Calculated properties

TaSi2 (P6222), dissolved Os, rich limits set by the pure elements or spontaneous vacancies, ignoring other compounds by r2SCAN meta-GGA (remark: this method missed its lab check; this route is in doubt) -> equilibrium activation energy for diffusion by the Ta vacancy mechanism, relative to its most stable site (Ta-rich limit) 9.01 eV, equilibrium Ea for Ta-vacancy-assisted diffusion from the ground-state site, Si-rich 7.63 eV
clean Co(0001), ordered monolayer of the sulfonic acid C6H6O3S (R-SO3H → RSO3* + ½ H2, R = phenyl), molecules packed at 3.17 per nm², 1 to a cell by optB88-vdW on rev-vdW-DF2 geometries (remark: not checked against measurements; noisy by about 0.05 eV) -> surface work function prior to functionalisation 5.23 eV
a-Al2O3/a-InGaZn4O7 stack, Zn atom (bonded to 3 O at 1.92 to 2.04 Å and 1 S at 2.26 Å; bonded to the added S; 1.6 Å into the amorphous InGaZn4O7 from the interface) at an O vacancy with added S (charge 0; 0.1 Å into the amorphous Al2O3 from the interface) in a stack by PBEsol ΔSCF on HSE06 geometries (remark: atoms' shifts narrowly missed their lab check; one small model of the interface; includes a wider rearrangement of the stack) -> Zn 2p binding energy shift with respect to the same atom without the defect 0.03 eV, initial-state Zn 2p binding energy shift relative to the same atom in the defect-free structure 0.32 eV, core-hole screening contribution to the Zn 2p shift with respect to the same atom in the absence of the defect -0.29 eV
4H-SiC (P63mc), P on C's site next to a vacancy of C, on the hexagonal site of C and the hexagonal site of C, net spin 1 μB at charge 0 and 0 μB at charge -1 by HISS (remark: one charge is never the lowest (negative U); such values missed their lab check) -> vertical emission energy for radiative capture of an electron by the defect in charge state 0 0.36 eV, E_abs for electron photoemission to the conduction band from q = -1 (vertical) 1.91 eV, classical (Franck-Condon) emission energy for radiative hole capture at charge -1 1.77 eV, vertical photoionisation energy for hole release from charge state 0 3.32 eV
clean Ru(0001), band of the in-plane vibration of H bonded to three Ru (2 modes per cell) at the reacting site after the step Et* → CH2=CH2* + H* (earlier: Et is adsorbed alone), A_cell = 1.0 nm² by DFT (PBEsol) (remark: such values missed their lab check in r2SCAN+rVV10; the product may have lower forms) -> harmonic vibrational frequency (intensity-weighted average) 872 cm-1
[ReO3(OH)(H2O)](aq) + C3H4O4 ⇌ [ReO3(C3H3O4)(H2O)2](aq), ligand, in any protonation state: malonate by ωB97M-V/SMD//B3LYP-D4 with 12 explicit outer waters plus a DLPNO-CCSD(T) correction found without them (remark: not checked against measurements, and ωB97M-V/SMD's mean absolute error on binding constants is 2.5 log units; a species may have a lower form) -> log K at 25 °C -1.7
trisilylamine adsorbed on Ge(100)-(2×1), with one Cl on each dimer atom, coverage 0.78 × 10¹⁴ cm⁻², molecular state by r2SCAN+rVV10 (remark: at best metastable, as a reacted form is lower in r2SCAN+rVV10) -> shortest adsorbate-surface Si(ads)···Cl(surf) contact (non-bonded) 3.44 Å
gas-phase exchange PtH(CH3)(cod) + BH3 = PtH2(cod) + BH2CH3, cod: 1,5-cyclooctadiene by PW6B95-D3(BJ)//ωB97X-D3(BJ) (remark: not checked against measurements) -> molar reaction enthalpy ΔrH at T = 298 K -57.4 kJ mol⁻¹
a-In-Ga-Zn-O (In:Ga:Zn = 1:1:2) containing an F_i defect, at a site where it rests at charge -1 as a fluoride ion, with F bonded to Zn at 2.18 Å, Zn at 2.19 Å, In at 2.35 Å, Zn at 2.37 Å, Fermi level at the conduction band minimum, against ½F2 by HISS (remark: a learned potential made the glass; not checked against measurements; one site in one model) -> defect formation energy, q = -1 -3.68 eV
otherwise bare AlSb(110), reaction H* + H* → H2(g) (recombinative desorption) at two top atoms that face each other across a trough (Al-H and Sb-H), lateral cell area of 1.61 nm² by HSE06-D3(BJ)//r2SCAN+rVV10 (remark: r2SCAN+rVV10 missed its lab check on barriers) -> activation energy 0.72 eV, Ea,rev (from adsorbed products) 1.09 eV
GaN, Si-N pair (Si_Ga–N_i), lowest-energy configuration for each charge state by HSE06 hybrid DFT (remark: not checked against measurements) -> relaxation volume ΔV_rel of the 0 charge state 6.6 Å3, dE_f/dε for biaxial strain in the (001) plane, tension positive, q = 0 -105 meV/%, strain derivative of the defect formation energy for uniaxial stress along [100] (tensile strain positive), charge state 0, minimum over defect orientations -67 meV/%, strain derivative of the defect formation energy for uniaxial stress along [100] (tensile strain positive), charge state 0, maximum over defect orientations 27 meV/%
B on Si's site with added H near the interface of pseudomorphic Si0.75Ge0.25 on Si(001), 0.7 Å into the Si0.75Ge0.25 from interface 1 by HSE06 hybrid DFT (remark: one site in one model; not checked against measurements) -> H binding energy (positive if bound) relative to interstitial H 8.3 Å into Si0.75Ge0.25, Fermi level at the Si0.75Ge0.25 VBM 0.88 eV, energy to release H into an interstitial site 8.3 Å into Si0.75Ge0.25, Fermi level mid-gap in Si0.75Ge0.25 0.88 eV, energy to release H into an interstitial site 8.3 Å into Si0.75Ge0.25, Fermi level at the Si0.75Ge0.25 conduction-band minimum -0.03 eV
W on Ga's site with added H near the interface of amorphous HfO2 on amorphous InGaZnO4, 1.4 Å into the amorphous InGaZnO4 from interface 1 by HSE06 hybrid DFT (remark: one site in one model; this method missed its lab check) -> 183W isotropic hyperfine interaction at the main spin-bearing atom, charge state +1 -154.6 MHz
OH-terminated amorphous SiO2 (4.1 OH nm⁻²), band of the antisymmetric deformation of CH3 bonded to N (2 modes per cell) at the reacting site after the step O-H* + (O)2Hf(NEtMe)2* → (O)3Hf(NEtMe)* + HNEtMe (earlier: Hf(NEtMe)4 binds at O-H and loses NEtMe as HNEtMe, then the grafted group loses NEtMe as HNEtMe to another O-H), A_cell = 1.5 nm² by rev-vdW-DF2 (remark: such values missed their lab check in r2SCAN+rVV10; one small patch, and a learned potential made the glass; the product may have lower forms) -> harmonic vibrational frequency (intensity-weighted average) 1445 cm-1
amorphous 2:1:1 indium-gallium-zinc oxide, O atom (bonded to 2 Ga; to 1 In and 2 Ga without the defect; 2.58 Å from the defect) at an O vacancy with one H 3.7 Å away (charge -1; as H on metal; the missing O was bonded to 1 In, 1 Ga and 1 Zn; the metals nearest to the vacant site are In at 2.2 Å, In at 2.6 Å, Ga at 3.3 Å, Zn at 3.6 Å and Ga at 3.8 Å) by r2SCAN meta-GGA (remark: such values missed their lab check; a learned potential made the glass; it may ionize in a larger cell; metals trap two of the electrons, and in HSE06 such forms are almost never as stable as charge +1; includes a lasting rearrangement of the glass) -> ¹⁷O quadrupolar coupling constant C_Q 4.28 MHz, asymmetry parameter η of the electric field gradient tensor 0.85
sequential thermal exposure of Ni/Si-terminated NiSi(010) (axes b < a < c) to Ni(CH2CHCH2)2 and then SiH3CH3 for NiSi ALD, doses: 10 Pa for 2 s then 100 Pa for 10 s, with 5 s purges by a mean-field microkinetic model on r2SCAN+rVV10//rev-vdW-DF2 (worse than guessing on published processes) (remark: this model missed its lab check; growth from the precursor alone may be false; the precursor already loosens a ligand as it lands; the model has no sink for the precursor's carbon, so any that stays limits growth; saturation is unsure, as dense layers rebuild the surface; unlimited, CVD-like growth from an endless supply of gas, off the film's composition, with solid C favoured) -> net Ni gain per ALD cycle at a substrate temperature of 300 °C 10 atoms/nm², net Si gain per ALD cycle at a substrate temperature of 300 °C 20 atoms/nm², net Ni gain per ALD cycle at a substrate temperature of 400 °C 2000 atoms/nm², net Si gain per ALD cycle at a substrate temperature of 400 °C 4000 atoms/nm²
Al2O3-covered GaN(0001), Ga atom (bonded to 1 H at 1.77 Å, 3 N at 1.98 to 2.09 Å and 1 O at 2.04 Å; bonded to the added H; 0.7 Å into the GaN from the interface at the Ga face (0001) of GaN) at interstitial H (charge -1; 0.1 Å into the amorphous Al2O3 from the interface at the Ga face (0001) of GaN) in a stack by HSE06 ΔSCF (remark: atoms' shifts narrowly missed their lab check; one small model of the interface; the glass has partly ordered) -> Ga 2p binding energy shift with respect to the same atom without the defect -0.83 eV
Hf(CH3)2Cp adsorbed on Hf/N-terminated HfN(100) by rev-vdW-DF2 -> d_min(Hf–N), adsorbate Hf to surface N 2.20 Å, shortest bond from adsorbate Hf to surface Hf 3.13 Å, d_min(C–Hf), adsorbate C to surface Hf 2.49 Å, d_min(H–Hf), adsorbate H to surface Hf 2.22 Å, longest intra-adsorbate Hf-C bond length 2.53 Å, largest C-C bond length inside the adsorbate 1.44 Å
Si-site vacancy close to the SiO2/Si0.25Ge0.75(001) interface with relaxed Si0.25Ge0.75, 8.0 Å inside Si0.25Ge0.75 measured from interface 1, 3 Ge + 1 Si first neighbours, Fermi energy at the top of the Si0.25Ge0.75 valence band, μ_Si referenced to Si by HSE06 hybrid DFT (remark: one site in one model; includes a wider rearrangement of the stack; not checked against measurements) -> formation energy (q = -4) 5.79 eV
Si–Si hydrolysis of SiHF2-SiH3 (silicon cluster model, aqueous, H3PO4-assisted), associative pathway, 3 additional explicit waters, etchant concentration 1 mol/L by LC-ωPBE-D3(BJ)/SMD//B3LYP-D4 (remark: this method missed its lab check) -> G(reactant complex) − G(separated reactants) at 25 °C 15.3 kJ mol⁻¹, activation free energy ΔG‡ from the isolated reactants to TS1 at 25 °C (H transfer with formation of the Si-O bond) 44.7 kJ mol⁻¹, ΔG(separated reactants → intermediate adduct) at 25 °C 27.8 kJ mol⁻¹, ΔG‡ measured from the separated reactants at 25 °C (TS2: Si–Si scission and H transfer) 110.9 kJ mol⁻¹, ΔG of the product complex vs. separated reactants (25 °C) -91.2 kJ mol⁻¹
indium gallium oxide (amorphous, 1 In per 5 Ga), O atom (of those within 4 Å) whose 1s level changes most at interstitial H (charge -1) by HSE06 on r2SCAN geometries (remark: such values missed their lab check; a learned potential made the glass; some sites include a lasting rearrangement of the glass; most sites probably have a lower form) -> 8-site mean of the magnitude of C_Q = eQV_zz/h for O-17 bound to 1 In and 2 Ga 5.85 MHz, 5-site mean of the magnitude of C_Q = eQV_zz/h for O-17 bound to 1 In and 3 Ga 2.95 MHz
free-standing (100) slab of polar orthorhombic (Pca21) Hf0.5Zr0.5O2 with 6 cation layers, P ∥ c, alternating Hf/Zr planes, 1×2 supercell, unpassivated, 2 Nd_Hf + 1 V_O per 51 Å² cell, dopants in the topmost cation layer of the face with the lower pre-doping vacuum level by one-shot HSE06 on r2SCAN+rVV10 orbitals and geometries (remark: not checked against measurements; the doped film is only metastable) -> solution energy of Nd taking up hexagonal Nd2O3 and giving off monoclinic HfO2 -0.191 eV per Nd
gallium zinc oxide (amorphous, 2 Ga per 1 Zn), O atom (neighbours Ga at 1.88 Å (which has 5 O), Zn at 1.98 Å (6 O), Ga at 1.99 Å (5 O), Zn at 2.13 Å (5 O)), sample 3, generated by quenching, no defect introduced by HSE06 ΔSCF on r2SCAN geometries (remark: not checked against measurements; a learned potential made the glass) -> oxygen 1s core-level binding energy minus its mean value in the film without defects -0.76 eV
the reaction SiH4* → SiH3* + H* on Si-terminated tetragonal MoSi2(112) precovered with 6.5 I per nm², 1.24 nm² cell by harmonic transition-state theory on optB88-vdW//rev-vdW-DF2 (remark: the same calculation in rev-vdW-DF2 missed its lab check on clean surfaces' barriers; the layer has a lower arrangement that the search missed; the surface itself rearranges) -> log10 of the probability of reaction per impinging gas molecule at 300 °C, provided the layer does not block it -12.7